Sr3Ag2Zn2As4 (P-3m1) was studied in r²SCAN, where its mean atomic volume equals 24.0 Å3/atom.
C6H6S4 (P21) was studied in RS-DDH, where its computed Eg (direct) equals 3.226 eV.
Al7PAs6 (R3m) (+2% biaxial strain in (0001), no Poisson relaxation) was studied in r²SCAN, where its hole eff. mass (directional harmonic avg.) equals 0.296 m_0, its energy relative to the unstrained structure equals 10.10 meV atom⁻¹ and its avg. in-plane stress (+ = tension) equals 3.530 GPa.
RbKCdO2 (I4mm) ((001) in-plane biaxial strain of +3%) was studied in r2SCANh, where its computed Eg (direct) equals 2.774 eV and its optical transition energy (median) equals 7.090 eV.
Nb8Fe (Fmmm) (at 4 GPa) was studied in r²SCAN, where its mean atomic volume equals 16.7 Å3/atom.
ordered Mg0.25Hg0.25Cd0.5Te (R3m) was studied in HSE06, where its ΔEf equals -0.63 eV per atom.
Within rev-vdW-DF2, P2S3O2 (C2/c) is found to have a ΔEf of -0.33 eV per atom.
Sc2AsSe (Pmmn) was studied in PET-MAD-S 1.6 (machine-learned potential), where its frequency of the lowest Γ-point optical mode (negative values denote imaginary frequencies) equals 84.49 1/cm.